{"formula": "gaseous Ir(CO)(NH3)", "case": "name: ammine(carbonyl)iridium", "xc": "binary-encounter-Bethe (BEB) theory on G0W0 levels//ωB97X-D3(BJ)", "remark": "not checked against measurements", "k_ion (Maxwellian electrons, kBT = 2 eV) [m³/s]": 1.5e-15, "k_ion (Maxwellian electrons, kBT = 3 eV) [m³/s]": 7.9e-15, "k_ion (Maxwellian electrons, kBT = 5 eV) [m³/s]": 3.5e-14, "k_ion (Maxwellian electrons, kBT = 10 eV) [m³/s]": 1.3e-13}
{"formula": "the reaction Mo((CH3)3CN)2Cl2* → Mo(CH3C(CH2)(CH3)N)((CH3)3CN)Cl2* + H* on Mo(110) precovered with 6.8 Cl per nm²", "case": "1.75 nm² cell", "xc": "rev-vdW-DF2", "remark": "this method missed its lab check on clean surfaces' barriers", "transition-state energy referenced to the vapour-phase reactant [eV]": -1.05, "ΔΔE_TS (covered − clean, each vs. gas phase) [eV]": 3.78}
{"formula": "wurtzite ZnO", "sg": "P63mc", "case": "Cu_Zn-v_O pair, overall spin moment 1 μB when the defect charge is 0, 0 μB when it is -1", "xc": "DFT (r2SCAN)", "remark": "one charge is never the lowest (negative U); such energies were too low in their lab check", "vertical optical transition energy for electron ionization at q = -1 [eV]": 1.04, "vertical emission energy for radiative hole capture at charge state -1 [eV]": 0.22}
{"formula": "gas-phase protolysis Pt(MeCp)(CH3)3 + (CH3)2NNH2 → Pt(CH3N(CH3)NH)(MeCp)(CH3)2 + CH4", "xc": "ωB97M-V//ωB97X-D3(BJ)", "κ_Eck at 100 °C for the highest-lying TS": 9.5, "κ_Eck at 200 °C for the highest-lying TS": 3.2, "κ_Eck at 300 °C for the highest-lying TS": 2.1, "κ_Eck at 400 °C for the highest-lying TS": 1.7}
{"formula": "diffusion of the pair of substitutional W and a vacancy on Ni sites along the Σ5 (310)[001] symmetric tilt grain boundary in CsCl-type NiAl", "xc": "DFT (r2SCAN)", "remark": "not checked against measurements", "energy of the defect at the boundary minus that of the same defect in bulk NiAl [eV]": -1.32}
{"formula": "Ir(111) (clean surface)", "case": "O atom (in C10H9Co2O4; bonded to C; O-C 1.17 Å; one of 2 alike) of reacted dicobalt hexacarbonyl tert-butylacetylene (split into C10H9Co2O4 (on Ir), 2 × CO (on Ir) and H (on Ir)), adsorption density 0.63 nm⁻²", "xc": "r2SCAN on r2SCAN+rVV10 geometries", "remark": "other products may be lower", "net Bader charge of the oxygen atom in the ground state [e]": -1.13, "q_Bader(O) with the core hole (hole charge included) [e]": -0.74, "screening electrons gained by the adsorbate with the core hole (Bader count, which overstates charge transfer)": 0.87}
{"formula": "hexagonal GaN", "case": "Si_Ga-v_Ga pair, overall spin moment 1 μB when the defect charge is +1, 2 μB when it is 0", "xc": "hybrid DFT (HSE06)", "remark": "the spin is unsure; may be a broken-symmetry spin state", "(0/+) level relative to the valence band maximum [eV]": 0.95, "(0/+) level's depth below the conduction band minimum [eV]": 2.26}
{"formula": "initially bare Si(100), with buckled dimers (p(2×2)), then modified (added Br: 5.1 per nm²)", "case": "recoil ejection of Br from the surface, kick along the outward normal to the Br atom, which has 1 Br-Si bond to the surface and is outermost, 1.18 nm² cell at 0 K, one trajectory after a recoil of 4.966 eV", "xc": "r2SCAN molecular dynamics", "normal kinetic energy of the Br atom at 16.03 fs [eV]": 4.09, "normal kinetic energy of the Br atom at 34.46 fs [eV]": 2.86, "normal kinetic energy of the Br atom at 52.82 fs [eV]": 1.94, "normal kinetic energy of the Br atom at 80.64 fs [eV]": 1.12, "normal kinetic energy of the Br atom at 112.44 fs [eV]": 0.79, "normal kinetic energy of the Br atom at 152.18 fs [eV]": 0.62}
{"formula": "amorphous oxide with a metal composition of In:Ga:Zn = 1:2:1", "case": "O atom (bonded to 2 In and 2 Zn; 3.95 Å from the defect) at an O vacancy (charge 0; the missing O was bonded to 1 In and 3 Ga; nearest metals Ga at 1.4 Å, In at 2.0 Å, Ga at 2.3 Å, Ga at 2.6 Å and Ga at 3.5 Å)", "xc": "DFT (r2SCAN)", "remark": "not checked against measurements; a learned potential made the glass; with the core hole its sign may differ", "initial-state O 1s core-level shift (CLS) from the mean O binding energy in the defect-free film [eV]": 0.61, "initial-state oxygen 1s core-electron binding energy minus that of the same atom without the defect [eV]": -0.21}
{"formula": "Pd2Al3", "sg": "P-3m1", "case": "substitutional O (O_Pd) in the off-centre configuration", "xc": "DFT-PBEsol", "remark": "not checked against measurements; a lower pair with a displaced host atom isn't counted", "formation energy relative to the most stable O site in the extreme Pd-rich limit, where a native defect has zero formation energy [eV]": 0.41}
{"formula": "additional B atom in a-Ti35Al15N50", "case": "in one cell, at the highest saddle of the easiest endless path, with nearby atoms N 1.43, N 1.44, Ti 2.23, Ti 2.33, Ti 2.53 Å away, without zero-point energy", "xc": "PBEsol on rescaled r2SCAN geometries", "remark": "not checked against measurements; a cell of the glass isn't fully settled; the settled glass's own saddles weren't calculated, which makes the barrier unsure; for H in metallic glasses such barriers are mostly above the measured ones; a learned potential made the glass", "activation energy of permeation per atom, relative to α-rhombohedral B [eV]": 1.76}
{"formula": "monoclinic HfO2", "sg": "P21/c", "case": "N on O's site next to Ta on Hf's site, charge -1, spin 1/2, on the O site with 4 Hf at a mean 2.20 Å, about C1 symmetry, nucleus: N with 3 Hf at 2.11 to 2.16 Å and 1 Ta at 2.12 Å, part of the defect, 2.12 Å from the atom with the most spin", "xc": "hybrid DFT (HSE06)", "principal component of A(¹⁴N) with the smallest absolute value [MHz]": 0.56, "principal component of A(¹⁴N) with the second-largest magnitude [MHz]": -3.03, "¹⁴N HFC tensor principal value of greatest magnitude [MHz]": -3.58, "core-polarization contribution to the ¹⁴N isotropic hyperfine coupling constant [MHz]": -0.29}